{"formula": "LaFeSnO5", "sg": "C2/c", "xc": "r2SCAN+U+rVV10", "V/N [Å^3/atom]": 14}